First-principles data

We ran r²SCAN on Pt7Ni4 [P-1, triclinic] and found that its nickel 3d density of states at the Fermi energy per eV per nickel atom is 0.91 and its platinum 5d density of states at the Fermi energy per eV per platinum atom is 0.68. We ran r²SCAN+rVV10 on GaLa4AsSe2 [P2/m, monoclinic] and found that its selenium 4p density of states at the Fermi energy per eV per selenium atom is 0.044. When ZrBi6O12 [R-3, rhombohedral] is calculated with r²SCAN, the bismuth 6s density of states at the Fermi energy per eV per bismuth atom is 0.23, the bismuth 6p density of states at the Fermi energy per eV per bismuth atom is 0.074, the zirconium 4d density of states at the Fermi energy per eV per zirconium atom is 0.11 and the oxygen 2p density of states at the Fermi energy per eV per oxygen atom is 0.42. When Ti [R-3m] is calculated with r²SCAN, the titanium 3d density of states at the Fermi energy per eV per titanium atom is 0.93. We ran r²SCAN on Pd2Eu3P4 [C2/m, monoclinic] and found that its europium 5d density of states at the Fermi energy per eV per europium atom is 0.18, its europium 4f density of states at the Fermi energy per eV per europium atom is 1.55, its palladium 4d density of states at the Fermi energy per eV per palladium atom is 0.17 and its phosphorus 3p density of states at the Fermi energy per eV per phosphorus atom is 0.20. When HgLa2C2 [C2/c, monoclinic] is calculated with r²SCAN, the lanthanum 5d density of states at the Fermi energy per eV per lanthanum atom is 0.46, the lanthanum 4f density of states at the Fermi energy per eV per lanthanum atom is 0.071, the mercury 5d density of states at the Fermi energy per eV per mercury atom is 0.010 and the carbon 2p density of states at the Fermi energy per eV per carbon atom is 0.16. When Dy3Ga5 [Pnma] is calculated with r²SCAN, the dysprosium 5d density of states at the Fermi energy per eV per dysprosium atom is 0.64, the gallium 4s density of states at the Fermi energy per eV per gallium atom is 0.024 and the gallium 4p density of states at the Fermi energy per eV per gallium atom is 0.30. We ran r²SCAN on CuNiZrSc [F-43m, cubic] and found that its scandium 3d density of states at the Fermi energy per eV per scandium atom is 0.58, its zirconium 4d density of states at the Fermi energy per eV per zirconium atom is 1.18, its nickel 3d density of states at the Fermi energy per eV per nickel atom is 0.48 and its copper 3d density of states at the Fermi energy per eV per copper atom is 0.13. We ran r²SCAN on Ti4SbN2S [P-6m2, hexagonal] and found that its titanium 3d density of states at the Fermi energy per eV per titanium atom is 0.76, its antimony 5s density of states at the Fermi energy per eV per antimony atom is 0.013, its antimony 5p density of states at the Fermi energy per eV per antimony atom is 0.38, its nitrogen 2p density of states at the Fermi energy per eV per nitrogen atom is 0.061 and its sulfur 3p density of states at the Fermi energy per eV per sulfur atom is 0.083. When FeCoB2 [Pmc21] is calculated with r²SCAN, the iron 3d density of states at the Fermi energy per eV per iron atom is 0.61, the cobalt 3d density of states at the Fermi energy per eV per cobalt atom is 0.51 and the boron 2p density of states at the Fermi energy per eV per boron atom is 0.063. We ran r²SCAN on SnIn4MnS8 [R3m, rhombohedral] and found that its manganese 3d density of states at the Fermi energy per eV per manganese atom is 0.12, its indium 5s density of states at the Fermi energy per eV per indium atom is 0.037, its indium 5p density of states at the Fermi energy per eV per indium atom is 0.012, its tin 5s density of states at the Fermi energy per eV per tin atom is 0.13, its tin 5p density of states at the Fermi energy per eV per tin atom is 0.069 and its sulfur 3p density of states at the Fermi energy per eV per sulfur atom is 0.059. When AlZn4Cu [Fmmm, orthorhombic] is calculated with r²SCAN, the copper 3d density of states at the Fermi energy per eV per copper atom is 0.048, the zinc 3d density of states at the Fermi energy per eV per zinc atom is 0.006 and the aluminum 3p density of states at the Fermi energy per eV per aluminum atom is 0.27.